Computed values

transition-state theory on r2SCAN+rVV10 predicts that the reaction [C4H10O3P]H* + HfCp(NMe2)3 → [C4H10O3P]Hf(C5H5)(NMe2)2* + HNMe2 (HfCp(NMe2)3 = (cyclopentadienyl)tris(dimethylamido)hafnium) at a full inhibitor layer of butylphosphonic acid (bound by BuPO3H2 + OH* → PC4H10O3* + H2O; 3.3 per nm²) on amorphous HfO2 with 6.7 OH per nm² (1.19 nm² cell, gas at 10 Pa) (remark: not checked against measurements; from a constrained structure, not a true saddle; one patch of a glass that a learned potential made; the top may be a constrained point on the way into the layer; with estimated vibrations) has a log10 of the site-normalised net rate (s⁻¹) at 150 °C, parallel reactions not considered of 0.7, a log10 of the site-normalised net rate (s⁻¹) at 250 °C, parallel reactions not considered of -0.8 and a log10 of the site-normalised net rate (s⁻¹) at 350 °C, parallel reactions not considered of -1.8.

transition-state theory on r2SCAN+rVV10 predicts that the reaction MoCp2H2 → MoH2(C5H5)* + C5H5* (MoCp2H2 = bis(cyclopentadienyl)dihydridomolybdenum) at a full inhibitor layer of acetic acid (bound by AcOH → C2H3O2* + ½ H2; 5.6 per nm²) on pristine TiN(100) (1.78 nm² periodic slab, gas held at 10 Pa) (remark: not checked against measurements; from a constrained structure, not a true saddle; the final products' energy is unknown; with estimated vibrations) has a log10 of the site-normalised net rate (s⁻¹) at 150 °C, parallel reactions not considered of -52.0, a log10 of the site-normalised net rate (s⁻¹) at 250 °C, parallel reactions not considered of -42.2 and a log10 of the site-normalised net rate (s⁻¹) at 350 °C, parallel reactions not considered of -35.6.

transition-state theory on rev-vdW-DF2//r2SCAN+rVV10 gives the reaction O-H* + Ru(EtCp)2 → O-Ru(EtCp)* + EtCpH (Ru(EtCp)2 = bis(ethylcyclopentadienyl)ruthenium) at a full inhibitor layer of aniline (bound by aniline + OH* → C6H6N* + H2O; 4.5 per nm²), less one molecule per cell, on amorphous Al2O3 with 7.2 OH per nm² (1.11 nm² cell, gas at 10 Pa) (remark: not checked against measurements; a surface atom is drawn up, over an unknown barrier; crowded by its periodic images; from a constrained structure, not a true saddle; one patch of a glass that a learned potential made; the final products' energy is unknown; the slab has a lower form; with estimated vibrations) a log10 of the site-normalised net rate (s⁻¹) at 150 °C, parallel reactions not considered of -49.6, a log10 of the site-normalised net rate (s⁻¹) at 250 °C, parallel reactions not considered of -40.6 and a log10 of the site-normalised net rate (s⁻¹) at 350 °C, parallel reactions not considered of -34.5.

transition-state theory on r2SCAN+rVV10 predicts that the reaction O-H* + Ru(EtCp)(dmpd) → O-Ru(EtCp)* + Hdmpd (Ru(EtCp)(dmpd) = (2,4-dimethylpentadienyl)(ethylcyclopentadienyl)ruthenium) on amorphous TiO2 with 4.1 OH per nm² (1.46 nm² cell, gas at 10 Pa) (remark: this method missed its lab check on sticking probabilities; a lower path may exist; one patch of a glass that a learned potential made; the product can fall back, so it assumes a further step that takes 1 s) has a log10 of the site-normalised net rate (s⁻¹) at 150 °C, parallel reactions not considered of -2.7, a log10 of the site-normalised net rate (s⁻¹) at 250 °C, parallel reactions not considered of -1.0, a log10 of the site-normalised net rate (s⁻¹) at 350 °C, parallel reactions not considered of -0.1 and a log10 of the site-normalised net rate (s⁻¹) at 450 °C, parallel reactions not considered of 0.5.

transition-state theory on rev-vdW-DF2//r2SCAN+rVV10 predicts that the reaction [C5H7O2]* + Hf(NMe2)4 → NMe2* + [C5H7O2]Hf(NMe2)3* (Hf(NMe2)4 = tetrakis(dimethylamido)hafnium) at a full inhibitor layer of acetylacetone (enol) (bound by Hacac + OH* → C5H7O2* + H2O; 3.0 per nm²) on hydroxylated monoclinic ZrO2(-111), with 4.5 bridging OH per nm² (1.33 nm² cell, gas at 10 Pa) (remark: not checked against measurements; from a constrained structure, not a true saddle; the final products' energy is unknown; with estimated vibrations) has a log10 of the site-normalised net rate (s⁻¹) at 150 °C, parallel reactions not considered of -53.7, a log10 of the site-normalised net rate (s⁻¹) at 250 °C, parallel reactions not considered of -45.0 and a log10 of the site-normalised net rate (s⁻¹) at 350 °C, parallel reactions not considered of -39.1.

transition-state theory on HSE06-D3(BJ)//r2SCAN+rVV10 gives the reaction O-H* + Ru(C6H6)(chd) → O-Ru(C6H6)(chd·H)* (Ru(C6H6)(chd) = (benzene)(1,3-cyclohexadiene)ruthenium) on Cu2O(100) with 5.6 bridging OH per 100 Å² (model for the native oxide on copper) (1.43 nm² periodic slab, gas held at 10 Pa) (remark: r2SCAN+rVV10 missed its lab check on sticking probabilities; a lower path may exist; the product can fall back, so it assumes a further step that takes 1 s; with estimated vibrations) a log10 of the site-normalised net rate (s⁻¹) at 150 °C, parallel reactions not considered of -13.5, a log10 of the site-normalised net rate (s⁻¹) at 250 °C, parallel reactions not considered of -13.5, a log10 of the site-normalised net rate (s⁻¹) at 350 °C, parallel reactions not considered of -13.5 and a log10 of the site-normalised net rate (s⁻¹) at 450 °C, parallel reactions not considered of -13.4.

transition-state theory on r2SCAN+rVV10 gives the reaction Zr(NMe2)4 → Zr(NMe2)3* + NMe2* (Zr(NMe2)4 = tetrakis(dimethylamido)zirconium) at a full inhibitor layer of butanethiol (bound by BuSH → C4H9S* + ½ H2; 6.1 per nm²), less one molecule per cell, on pristine Cu(111) (1.48 nm² periodic slab, gas held at 10 Pa) (remark: not checked against measurements; a higher saddle may lie on the way; a product has no bond to the surface, and might desorb; a surface atom is drawn up, over an unknown barrier; an unconfirmed saddle; the product can fall back, so it assumes a further step that takes 1 s; with estimated vibrations) a log10 of the site-normalised net rate (s⁻¹) at 150 °C, parallel reactions not considered of -43.2, a log10 of the site-normalised net rate (s⁻¹) at 250 °C, parallel reactions not considered of -37.4 and a log10 of the site-normalised net rate (s⁻¹) at 350 °C, parallel reactions not considered of -34.2.

transition-state theory on HSE06-D3(BJ)//r2SCAN+rVV10 gives the reaction [C5H8O2]H* + RuO4 → [C5H8O2]ORuO2(OH)* at a full inhibitor layer of pivalic acid (bound by tBuCOOH + OH* → C5H9O2* + H2O; 2.8 per nm²), less one molecule per cell, on amorphous SiO2 with 4.1 OH/nm² (1.45 nm² periodic slab, gas held at 10 Pa) (remark: not checked against measurements; its electronic state is in doubt; one patch of a glass that a learned potential made; the slab has a lower form; with estimated vibrations) a log10 of the site-normalised net rate (s⁻¹) at 150 °C, parallel reactions not considered of -8.2, a log10 of the site-normalised net rate (s⁻¹) at 250 °C, parallel reactions not considered of -6.5 and a log10 of the site-normalised net rate (s⁻¹) at 350 °C, parallel reactions not considered of -5.3.

transition-state theory on optB88-vdW//r2SCAN+rVV10 predicts that the reaction Ru(EtCp)2 → Ru(EtCp)* + EtCp* (Ru(EtCp)2 = bis(ethylcyclopentadienyl)ruthenium) on pristine Mo(110) (1.12 nm² periodic slab, gas held at 10 Pa) (remark: r2SCAN+rVV10 missed its lab check on sticking probabilities; a higher saddle may lie on the way; crowded by its periodic images; the adsorbed molecule has a nearly broken bond; with estimated vibrations) has a log10 of the site-normalised net rate (s⁻¹) at 150 °C, parallel reactions not considered of 4.2, a log10 of the site-normalised net rate (s⁻¹) at 250 °C, parallel reactions not considered of 4.1, a log10 of the site-normalised net rate (s⁻¹) at 350 °C, parallel reactions not considered of 4.1 and a log10 of the site-normalised net rate (s⁻¹) at 450 °C, parallel reactions not considered of 4.1.

transition-state theory on rev-vdW-DF2//r2SCAN+rVV10 gives the reaction [C4H3N]H* + HfCl4 → [C4H3N]HfCl3* + HCl at a full inhibitor layer of pyrrole (bound by pyrrole → C4H4N* + ½ H2; 4.7 per nm²) on pristine W(110) (1.48 nm² periodic slab, gas held at 10 Pa) (remark: not checked against measurements; with estimated vibrations) a log10 of the site-normalised net rate (s⁻¹) at 150 °C, parallel reactions not considered of -9.6, a log10 of the site-normalised net rate (s⁻¹) at 250 °C, parallel reactions not considered of -8.0 and a log10 of the site-normalised net rate (s⁻¹) at 350 °C, parallel reactions not considered of -6.9.

transition-state theory on rev-vdW-DF2//r2SCAN+rVV10 predicts that the reaction HfCl4 → HfCl3* + Cl* on Co(0001), with a full layer of H in fcc hollows (0.84 nm² cell, gas at 10 Pa) (remark: this method missed its lab check on sticking probabilities; a higher saddle may lie on the way; another reaction may be faster; the product can fall back, so it assumes a further step that takes 1 s) has a log10 of the site-normalised net rate (s⁻¹) at 150 °C, parallel reactions not considered of -19.5, a log10 of the site-normalised net rate (s⁻¹) at 250 °C, parallel reactions not considered of -18.2, a log10 of the site-normalised net rate (s⁻¹) at 350 °C, parallel reactions not considered of -17.3 and a log10 of the site-normalised net rate (s⁻¹) at 450 °C, parallel reactions not considered of -16.7.

transition-state theory on rev-vdW-DF2//r2SCAN+rVV10 gives the reaction HfCp(NMe2)3 → C11H22HfN3* + H* (by C-H scission; HfCp(NMe2)3 = (cyclopentadienyl)tris(dimethylamido)hafnium) at a full inhibitor layer of 1,2,4-triazole (bound by triazole → C2H3N3*; 3.8 per nm²) on pristine Ru(0001) (1.57 nm² periodic slab, gas held at 10 Pa) (remark: not checked against measurements; assumes that the H is carried off; with estimated vibrations) a log10 of the site-normalised net rate (s⁻¹) at 150 °C, parallel reactions not considered of -10.6, a log10 of the site-normalised net rate (s⁻¹) at 250 °C, parallel reactions not considered of -9.9 and a log10 of the site-normalised net rate (s⁻¹) at 350 °C, parallel reactions not considered of -9.4.

transition-state theory on optB88-vdW//r2SCAN+rVV10 gives the reaction Ge-H* + SiH4 → Ge-SiH3* + H2 on Si0.5Ge0.5(100)-(2×1), with one H on each dimer atom (1.22 nm² cell, gas at 10 Pa) (remark: r2SCAN+rVV10 missed its lab check on sticking probabilities; one random arrangement of the alloy) a log10 of the site-normalised net rate (s⁻¹) at 150 °C, parallel reactions not considered of -17.1, a log10 of the site-normalised net rate (s⁻¹) at 250 °C, parallel reactions not considered of -13.3, a log10 of the site-normalised net rate (s⁻¹) at 350 °C, parallel reactions not considered of -10.8 and a log10 of the site-normalised net rate (s⁻¹) at 450 °C, parallel reactions not considered of -8.9.

transition-state theory on optB88-vdW//r2SCAN+rVV10 gives the reaction EtOH → OEt* + H* (by O-H scission; EtOH = ethanol) on Mo native oxide, modeled as a-MoO3 with 4.1 OH/nm² (1.46 nm² periodic slab, gas held at 10 Pa) (remark: r2SCAN+rVV10 missed its lab check on sticking probabilities; a lower path may exist; one patch of a glass that a learned potential made; the product can fall back, so it assumes a further step that takes 1 s; with estimated vibrations) a log10 of the site-normalised net rate (s⁻¹) at 150 °C, parallel reactions not considered of -4.8, a log10 of the site-normalised net rate (s⁻¹) at 250 °C, parallel reactions not considered of -5.9, a log10 of the site-normalised net rate (s⁻¹) at 350 °C, parallel reactions not considered of -7.2 and a log10 of the site-normalised net rate (s⁻¹) at 450 °C, parallel reactions not considered of -8.0.

transition-state theory on r2SCAN+rVV10 gives the reaction N-H* + SiH4 → N-SiH3* + H2 on NH2/NH-terminated amorphous Si3N4 (4.3 NH2/nm², 4.3 NH/nm²) (1.16 nm² periodic slab, gas held at 10 Pa) (remark: this method missed its lab check on sticking probabilities; its edge-sharing tetrahedra may be unusually reactive; one patch of a glass that a learned potential made; the saddle may be that of another motion; the slab has a lower form) a log10 of the site-normalised net rate (s⁻¹) at 150 °C, parallel reactions not considered of -13.1, a log10 of the site-normalised net rate (s⁻¹) at 250 °C, parallel reactions not considered of -10.4, a log10 of the site-normalised net rate (s⁻¹) at 350 °C, parallel reactions not considered of -8.6 and a log10 of the site-normalised net rate (s⁻¹) at 450 °C, parallel reactions not considered of -7.3.

transition-state theory on rev-vdW-DF2//r2SCAN+rVV10 predicts that the reaction Si-H* + Mo(C6H6)2 → Si-Mo(C6H6)(C6H6·H)* on Si(100)-(2×1):H with one H per dimer atom (1.18 nm² periodic slab, gas held at 10 Pa) (remark: this method missed its lab check on sticking probabilities; a lower path may exist; a structure isn't fully relaxed; with estimated vibrations) has a log10 of the site-normalised net rate (s⁻¹) at 150 °C, parallel reactions not considered of -17.6, a log10 of the site-normalised net rate (s⁻¹) at 250 °C, parallel reactions not considered of -14.1, a log10 of the site-normalised net rate (s⁻¹) at 350 °C, parallel reactions not considered of -11.7 and a log10 of the site-normalised net rate (s⁻¹) at 450 °C, parallel reactions not considered of -10.1.